First-principles data

| Formula | Space group | Method | Magnetic moment per atom [μB per atom] | lab value |
|---|---|---|---|---|
| Lu2HfH2O4 | Imm2, orthorhombic | DFT (r2SCAN) | 0.00 | - |
| Ba2TaReO6 | Fm-3m, cubic | DFT (r2SCAN) | 0.20 | - |
| PaUO5 | Pmma, orthorhombic | DFT (r2SCAN) | 0.00 | - |
| CsAgMg2Te3 | P42/mmc | r2SCAN+rVV10 | 0.00 | - |
| CsTcH8 | P-62m, hexagonal | DFT (r2SCAN) | 0.00 | - |
| Mn2TiO4 (manganese orthotitanate) | Fddd, orthorhombic | r2SCAN+U | 0.00 | Mn2TiO4 (spinel, Fd-3m): saturation moment per atom 0.071 μB (4.2 K, saturation) |
| TlHg2InTe4 | I-42m | DFT-PBE | 0.00 | - |
| CsNi3F12 | P-1, triclinic | r2SCAN+U | 0.06 | - |
| Hg3O2Cl2 | I2_13, cubic | HSE06+D3 | 0.00 | - |
| LiNi2ZnH6 | P4/mmm, tetragonal | DFT (r2SCAN) | 0.00 | - |
| Cd2AlSbO6 | P2_1/c, monoclinic | DFT (r2SCAN) | 0.00 | - |
| ThO(CN2) | P2_1/m, monoclinic | DFT (r2SCAN) | 0.00 | - |